Formula & Space group & Case & Functional & Remark & Result \\
\hline
amorphous Ga-Zn oxide (Ga:Zn = 1:2) & - & O atom (bonded to 3 Zn at 1.87 to 1.91 Å), defect-free, quenched sample 7 & r²SCAN & such values missed their lab check; a learned potential made the glass & C_Q(¹⁷O) 3.68 MHz; EFG asymmetry parameter η 0.15 \\
monoclinic zirconium oxide & - & Zr-site Ir, charge state -3 & r²SCAN & such values missed their lab check & initial-state O 1s ΔBE referenced to the defect-free host (1 atom, distance to defect center 2.0 Å, algebraic minimum over 2 nonequivalent sites at that distance) -0.37 eV; O 1s BE shift vs. defect-free bulk in the initial-state approximation (single atom 2.0 Å from the defect centre, higher-valued of 2 environments at this distance) -0.07 eV; initial-state O 1s ΔBE referenced to the defect-free host (1 atom, distance to defect center 2.2 Å, algebraic minimum over 2 nonequivalent sites at that distance) -0.42 eV; O 1s BE shift vs. defect-free bulk in the initial-state approximation (single atom 2.2 Å from the defect centre, higher-valued of 2 environments at this distance) -0.02 eV; initial-state ΔBE(O 1s) vs. defect-free crystal (single atom at r = 2.6 Å from defect center) -1.10 eV; initial-state ΔBE(O 1s) vs. defect-free crystal (single atom at r = 2.7 Å from defect center) -1.03 eV \\
aluminium nitride & - & Al-site Zn neighboring Al-site Zr, charge 0, atom: Zn with 4 N at 2.00 to 2.06 Å, part of the defect & HSE06 ΔSCF on r²SCAN geometries & such values missed their lab check, which had only other elements & Zn 2p XPS chemical shift vs. Zn on the Al site (q = -1) 0.63 eV \\
initially bare MgO(100) with 2.8 × 10¹⁴ O cm⁻² replaced by S & - & surface unit cell of 1.41 nm² & r²SCAN+rVV10 & - & back bonds broken per computational cell 0 \\
CoCp(CO)2 adsorbed on fluorinated rutile SnO2(110), with 4.7 terminal F and 4.7 bridging F per nm² & - & intact molecule, surface coverage 0.78 nm^-2 & RPBE-D3//r²SCAN+rVV10 & not checked against measurements; the gap nearly closes, so it's sensitive to the cell and method; depends on the slab's thickness & binding energy to the surface (negative if bound) -1.49 eV \\
amorphous In-Ga-Zn oxide (In:Ga:Zn = 2:3:1) & - & Ga atom (with a share of the trapped electrons; neighbours O at 1.88, 1.91 and 1.96 Å; nearest metal In at 2.65 Å; 3.05 Å from the defect) at interstitial H (charge -1; as a hydroxyl; nearest metals Ga at 2.4 Å, Zn at 2.6 Å, In at 2.8 Å, Ga at 3.0 Å and Ga at 3.1 Å) & r²SCAN ΔSCF & not checked against measurements; a learned potential made the glass; metals trap two of the electrons, and in HSE06 such forms are almost never as stable as charge +1; includes a lasting rearrangement of the glass; without the cell's charged background, about 0.2 eV higher per unit of positive charge & Ga 2p core-level binding energy shift relative to the Ga average in the defect-free film -0.30 eV \\
Ge(110):Cl & - & reaction AsH3(g) + Cl* → AsH2* + HCl(g) (exchange with a surface group; the two bonds swap partners) at a surface Ge atom, surface cell area 1.36 nm² & transition-state theory on ωB97M-V//r²SCAN+rVV10 with a CCSD(T) cluster correction & not checked against measurements; includes the strain of a crowded layer & log₁₀ of the rate of crossing the barrier from the gas, per free site, in s⁻¹, at p = 1 Torr and T = 300 °C -16.4; log₁₀ of the rate of crossing the barrier from the gas, per free site, in s⁻¹, at p = 1 Torr and T = 400 °C -13.6; log₁₀ of the rate of crossing the barrier from the gas, per free site, in s⁻¹, at p = 1 Torr and T = 500 °C -11.6; common logarithm of the rate constant in s⁻¹ for the adsorbed reactant to cross the barrier at 300 °C -8.7; common logarithm of the rate constant in s⁻¹ for the adsorbed reactant to cross the barrier at 400 °C -5.9 \\
iridium dioxide & P4$_{2}$/mnm & Ir-site Ta & PBEsol on r²SCAN geometries & not checked against measurements & heat of solution of tantalum (references: bulk Ta and bulk Ir) -5.70 eV \\
molybdenum mononitride & Pnma & Cl diffusing interstitially, at the energy minimum Cl displaces one N atom and sits on its lattice site & PBEsol on rescaled r²SCAN geometries & not checked against measurements; the small cell strains the interstitial, raising its energy; the small cell strains the saddle, raising its energy; an unconverged hop may be higher; a lower path may have been missed & migration barrier for 3D diffusion without ZPE correction 5.31 eV; activation energy for three-dimensional migration including r2SCAN zero-point energy 5.30 eV \\
indium(III) phosphide & F$\bar{4}$3m & B substituting for In at the (111) coherent twin boundary, rotation twin, charge state 0, relative to the same site in the bulk & PBEsol on rescaled r²SCAN geometries (VASP) & not checked against measurements; a relaxation didn't converge & site energy E$_{site}$ in hexagonal (ABA) stacking at a distance of 1.3 Å from the central plane of the fault in the anion-face direction 0.046 eV; segregation energy in a cubic-stacked layer 2.1 Å from the fault centre towards the cation face -0.024 eV \\
RP-type layered perovskite Ba$_{3}$Hf$_{2}$O$_{7}$ & - & (001) film at -2% biaxial strain, space group Ccce, the ideal Ruddlesden-Popper cell's axes a ≤ b, single domain at 0 K and fixed strain & r²SCAN+rVV10 with PBEsol's Born charges and ε∞ & not checked against measurements; its symmetry isn't settled & isotropic average of the static dielectric tensor 25.1; out-of-plane static dielectric constant 24.6; ε$_{s}$ along a 25.3; static relative permittivity along the b axis 25.3; total (ionic + electronic) dielectric constant in the c direction 24.6 \\
Ge–Ge bond rupture on OH⁻ attack in aqueous medium (germanium represented by the cluster Ge(OH)$_{2}$F–GeH$_{3}$) & - & associative pathway, 3 additional explicit waters, etchant concentration 1 mol/L & PBE0-D3(BJ)/SMD//B3LYP-D4 & this method missed its lab check; the change with temperature is unreliable; ωB97M-V's barriers for Ge and SiGe are far above those from measured etch rates & base-10 logarithm of the per-bond Eyring rate in s⁻¹ at 80 °C and an etchant concentration of 1 mol L⁻¹ 0.3 \\
V_Si defect in the near-interface region of SiO$_{2}$-on-Si$_{0.75}$Ge$_{0.25}$(110) with Si$_{0.75}$Ge$_{0.25}$ pseudomorphically strained to Si & - & 8.5 Å into Si$_{0.75}$Ge$_{0.25}$ from interface 2, local environment 1 Ge + 3 Si & HSE06 & one site in one model; a nearby site is lower; a lower state of another sort isn't counted; this method missed its lab check & (0/-1) charge transition level above the VBM of Si$_{0.75}$Ge$_{0.25}$ 0.52 eV; trap depth below the Si$_{0.75}$Ge$_{0.25}$ conduction band edge, 0/-1 transition 0.37 eV; E$_{t}$ − E$_{v}$ (0/-1), a-SiO$_{2}$ 4.38 eV; energy from the 0/-1 transition level up to the amorphous SiO$_{2}$ CBM 3.10 eV; (-1/-2) charge transition level above the VBM of Si$_{0.75}$Ge$_{0.25}$ 0.87 eV; trap depth below the Si$_{0.75}$Ge$_{0.25}$ conduction band edge, -1/-2 transition 0.02 eV \\
wolfram & Im$\bar{3}$m & Os impurity & RPBE on r²SCAN geometries & the same calculation in r2SCAN missed its lab check on differences between solutes & equilibrium activation energy for diffusion by the vacancy mechanism, relative to its most stable site 4.32 eV \\
reaction Cu(CF3C(O)CC(CF3)O)(hfac)* → Cu(hfac)* + CF3C(O)CC(CF3)O* on Al/Cu-terminated θ-CuAl2(101) & - & hfac: hexafluoroacetylacetonate & harmonic transition-state theory on optB88-vdW//rev-vdW-DF2 & the same calculation in rev-vdW-DF2 missed its lab check on barriers & log10 of the reverse rate constant in s⁻¹ at 300 °C, per site at unit coverages -3.1 \\
amorphous gallium-zinc oxide (1:5 Ga:Zn) & - & Zn atom (bonded to 4 O; 3.86 Å from the defect) at interstitial H (charge -1; as H on metal; nearest metals Zn at 1.6 Å, Ga at 1.7 Å, Ga at 3.1 Å, Zn at 3.2 Å and Zn at 3.4 Å) & r²SCAN & such values missed their lab check; a learned potential made the glass; usually not the lowest form at this charge & zinc-67 quadrupolar coupling C_Q -27.9 MHz; EFG asymmetry parameter η 0.54 \\
ruthenium monosilicide & Pm$\bar{3}$m & relaxed [100] tensile loading at a fixed hydrostatic pressure of 8 GPa, with the pressurized crystal as the stress and strain reference & GGA-PBEsol & not checked against measurements; in r2SCAN an instability sets in before the peak & theoretical tensile strength, taken at the first true-stress peak 29.9 GPa; critical engineering strain ε$_{c}$ at peak tensile stress 10 % \\
NaTaO$_{3}$ crystallized in a perovskite lattice & - & P21/c phase, (111) film, biaxial strain of -2%, a ≤ b ≤ c in pseudocubic notation & PBEsol on r²SCAN+rVV10 geometries & not checked against measurements & mean Born effective charge Z*$_{aa}$ of O -3.11 e; ⟨Z*$_{bb}$⟩ of O -3.10 e; average Born effective charge of O along the c axis -3.10 e \\
reaction Rh(MeCp)* → Rh(cyclo[C(CH2)CHCHCHCH])* + H* on Rh(100) & - & - & harmonic transition-state theory on r²SCAN+rVV10//rev-vdW-DF2 & the same calculation in rev-vdW-DF2 missed its lab check on barriers; an adsorbate's ring lies on the surface, and has nearly left its metal; the barrier may be too low, as DFT didn't follow the whole path & log10 of the reverse rate constant in s⁻¹ at 300 °C, per site at unit coverages 4.4 \\
low-density amorphous InGaZnO$_{4}$ (5.53 g/cm³) & - & Zn atom (bonded to 4 O; 3.39 Å from the defect) at interstitial H (charge -1; as H on metal; nearest metals Ga at 1.5 Å, Ga at 2.7 Å, Ga at 2.8 Å, Ga at 3.2 Å and Zn at 3.3 Å) & r²SCAN & such values missed their lab check; a learned potential made the glass; usually not the lowest form at this charge; includes a lasting rearrangement of the glass & zinc-67 quadrupolar coupling C_Q -23.7 MHz; EFG asymmetry parameter η 0.47 \\
carbon & Fd$\bar{3}$m & Sn substitutional neighboring a H interstitial, spin magnetic moments of 1 and 0 μB in charge states 0 and -1, respectively & r²SCAN & the pair isn't bound at some charges; such values missed their lab check & emission bandwidth at 0 K for electron capture by a center of charge 0 0.33 eV; PL FWHM (0 K, hole capture, initial charge -1) 0.28 eV \\
non-crystalline LaAlO$_{3}$ & - & reaction Al-O + H2 → Al-H + H-O of one molecule with one Al-O bond, reaction at the bond whose TS lies lowest of those examined & PBE0-D3(BJ) on r²SCAN+rVV10 geometries & barely checked against measurements; a learned potential made the glass; probably about 0.2 eV too low, to judge by coupled cluster on molecules; the search is unsure in glasses with a metal; the molecule may have easier ways to react; the attacked bond doesn't fully break & E$_{a}$ (from the molecule's lowest state next to the bond) 0.89 eV \\
a Ge vacancy near the interface of pseudomorphic Ge on Si(001) & - & 2.2 Å into the Ge from interface 1, at a site bonded to 4 Ge & TASK & one site in one model; the same calculation in HSE06 missed its lab check & defect effective U parameter centered on charge state -1 0.32 eV \\
Q³ α-cristobalite SiO$_{2}$(101) surface (4.9 SiOH nm⁻²) & - & band of the Si-O stretch of OH bonded to Si (mixed with the motion of the slab's own bonds; the lower in wavenumber of 2 such; one mode per cell) at the reacting site after the step O-SiMe3* + AlMe2(OiPr) → O-AlMe(OiPr)* + SiMe4 (earlier: SiMe3(NMe2) binds at O-H and loses NMe2 as HNMe2), 1.6 nm² supercell & rev-vdW-DF2 & not checked against measurements; the product may have lower forms & infrared intensity I$_{⊥}$ (per cell, field perpendicular to the surface plane) 50 km/mol \\
wurtzite GaN & P63mc & Ca on Ga's site next to Fe on Ga's site, charge +1, spin 5/2, about Cs symmetry, nucleus: Ga with 4 N at 1.93 to 1.96 Å, 3.21 Å from the atom with the most spin, mean of 2 alike & HSE06 & the ground state is unsure; the isotropic part lacks core polarization & Fermi contact term for ⁶⁹Ga 8.04 MHz; anisotropic part (A∥ − a$_{iso}$)/2 of the ⁶⁹Ga hyperfine interaction 1.18 MHz \\
Al–N bond cleavage in Al(OH)$_{2}$(H$_{2}$O)-NH$_{2}$ (a cluster model of AlN) by HF in aqueous solution & - & 3 additional explicit H₂O, etchant at 1 mol L⁻¹, path starting with binding of the new group at the metal center & LC-ωPBE-D3(BJ)/SMD//B3LYP-D4 & this method missed its lab check; the change with temperature is unreliable; the metal has fewer neighbors than in many solids, so may react far more easily than its film; the metal may hold too few waters; ωB97M-V's barriers on metals are below measured ones & base-10 logarithm of the per-bond Eyring rate in s⁻¹ at 80 °C and an etchant concentration of 1 mol L⁻¹ 7.3 \\
CH$_{3}$OH(ad) → CH$_{3}$O(ad) + H(ad) on Cp/Ir(111) (Cp precoverage 1.9 × 10¹⁴ cm⁻²) & - & 1.61 nm² surface supercell & harmonic transition-state theory on RPBE//rev-vdW-DF2 & the layer has a lower arrangement that the search missed & log₁₀ of the forward rate constant k$_{f}$ (s⁻¹) at 200 °C 3.0; log₁₀ of the forward rate constant k$_{f}$ (s⁻¹) at 300 °C 4.5; log₁₀ of the forward rate constant k$_{f}$ (s⁻¹) at 400 °C 5.5; log10 of the reverse rate constant in s⁻¹ at 300 °C, per site at unit coverages 8.6 \\
an O vacancy near the interface of Si4O5N2 on Si(001) & - & 1.3 Å into the Si from interface 2, total charge 0, reaction: Si-Si + H2 → Si-H + H-Si & r²SCAN & one path at one site in one model; only H's modes are counted; not checked against measurements & ΔE$_{ZPE}$‡ (forward, H) -0.053 eV; ZPE correction to E$_{a}$,fwd with D in place of H -0.037 eV; zero-point shift of the backward barrier, protium -0.095 eV; ZPE(transition state) − ZPE(final state) for deuterium -0.067 eV; ZPE correction to the reaction energy (H) 0.043 eV; ZPE(final state) − ZPE(initial state), D isotope 0.030 eV \\
the aqueous equilibrium [Zr(OH)4(H2O)2] + C3H7NO3 ⇌ [Zr(C3H6NO3)(OH)3(H2O)] + 2 H2O & - & ligand, in any protonation state: L-serinate & ωB97M-V/SMD//B3LYP-D4 with no outer waters & not checked against measurements, and ωB97M-V/SMD's mean absolute error on binding constants is 9.3 log units & log_10 K (25 °C) 6.5; standard Gibbs energy of reaction (Δ$_{r}$G°) at 25 °C -37.3 kJ/mol \\
amorphous indium-gallium oxide (1:1 In:Ga) & - & H atom (of a hydroxyl; nearest O at 1.019 and 1.59 Å; its O has In at 2.22 Å (which has 5 O), In at 2.23 Å (5 O), In at 2.23 Å (6 O)) at interstitial H (charge +1; as a hydroxyl; nearest metals Ga at 2.4 Å, In at 2.6 Å, In at 2.6 Å, In at 2.7 Å and In at 2.9 Å) & r²SCAN & such values missed their lab check, which had only other elements; a learned potential made the glass & ²H C_Q 0.149 MHz; EFG asymmetry parameter η 0.02 \\
p(2×2)-O on Ru(0001) at a quarter monolayer in hcp hollows & - & band of the antisymmetric deformation of CH3 bonded to In (mixed with the antisymmetric deformation of CH3 bonded to Ru; 4 modes per cell) at the reacting site after the step InMe3 → InMe2* + Me*, 1.0 nm² supercell & r²SCAN+rVV10 & the product may have lower forms & portion of the band attributable to the stated motion 80 % \\
bare Cu2O(111) & - & C atom (in C8H21N2Si; bonded to N and 3 C; one of 2 alike) of reacted SiH2(NHtBu)2 (split into C8H21N2Si (on Cu and O) and OH (with O from the slab, with no bond to the surface)), coverage 0.81 per nm² & r²SCAN ΔSCF on r²SCAN+rVV10 geometries & its lab check passed, but had no case like this; another termination may be more stable; the surface is metastable, as it has a lower form; includes a rearrangement of the slab; other products may be lower & C 1s BE (vs. E$_{vac}$ of the adsorbate-free surface, one-point calibration to experiment) 291.60 eV \\